Calculations on ordered Mg<sub>0.5</sub>Zn<sub>0.5</sub>Se (R3m) (-2.4% biaxial strain in the (0001) plane) with PBEsol+U yield an energy relative to the unstrained cell of 9.377 meV/atom and a mean in-plane stress, positive in tension of -2.622 GPa.

With SevenNet-l3i5 (machine-learned potential), we obtain for ZrNbF6 (Fm-3m) an energy of formation of -3.04 eV/atom.

With DFT (PBEsol), we obtain for Fe<sub>3</sub>Al<sub>2</sub>Si (P4/mmm) (remark: doubtful: it relaxed to a cell whose proportions differ from the given one's by over 8%) a density of states within about 0.2 eV of the Fermi level of 0.951 states/eV per atom, a spin polarisation near the Fermi level of -36.12 %, a shear modulus (Hill average) of 127.5 GPa, a Young's modulus (Hill average) of 318.6 GPa, an elastic constant C11 of 345.4 GPa and an elastic constant C12 of 152.4 GPa.

Calculations on Ga2Al2P3Sb (C2) with r²SCAN+D3(BJ) yield a calculated smallest direct gap of 1.440 eV.

Calculations on Heusler MgPd<sub>2</sub>In with LAK yield a volume of 17.7 Å³/atom.

With r2SCAN meta-GGA, we obtain for RbNaAuSb (Ama2) a density of 5.435 g/cm³, a mean distance to the nearest neighbour of 3.023 Å, a lattice constant a of 6.619 Å, a lattice constant b of 7.601 Å, a lattice constant c of 10.38 Å and a mean distance from the Sb site to its 2 nearest neighbours of 2.657 Å.

Calculations on Ga8Sb7As (F-43m) with PET-MAD-S 1.6+D3(BJ) (machine-learned potential) yield a mean lattice thermal conductivity at 300 K of 25.64 W/(m K) and a mean lattice thermal conductivity at 300 K with a single isotope of each element of 26.04 W/(m K).

With DFT (PBEsol), we obtain for SrMn<sub>2</sub>Sn<sub>2</sub> (I4/mmm) a density of 6.308 g/cm³, a mean distance to the nearest neighbour of 2.813 Å, a lattice constant a of 4.450 Å, a lattice constant c of 11.56 Å and a mean distance from the Sr site to its 16 nearest neighbours of 3.556 Å.

With DFT (PBEsol), we obtain for BaCdOTe (P63mc) a shear modulus (Hill average) of 18.99 GPa, a Young's modulus (Hill average) of 49.75 GPa, an elastic constant C11 of 79.64 GPa, an elastic constant C12 of 43.46 GPa and an elastic constant C13 of 26.63 GPa.

With SevenNet-l3i5 (machine-learned potential), we obtain for Hg2Zn3S5 (R3m) (+2% uniaxial strain along [11-20]) a volume of 23.0 Å³/atom.

With DFT (PBEsol), we obtain for ordered Si<sub>0.5</sub>Sn<sub>0.5</sub> (P6<sub>3</sub>mc) (-2% biaxial strain in the (0001) plane) a volume of 26.1 Å³/atom.

With HSE06 hybrid DFT, we obtain for LaAuGa6 (P4/mmm) (-2% biaxial strain in the (100) plane) a volume of 19.4 Å³/atom.